DFT results

Crystal, System, Method, Remark, Absolute value of the vacuum-level discontinuity across the film [eV]
T-phase (P42/nmc) Hf0.5Zr0.5O2 (101) film with 6 layers of metal ions and vacuum on both sides, "indexed with a = 3.6 Å, b = 3.6 Å, c = 5.2 Å, alternating Hf/Zr layers, coverage of 2 H2O per 45 Å² surface cell on each side", LDA on r²SCAN+rVV10 geometries, not checked against measurements; sensitive to the arrangement of H, 0.27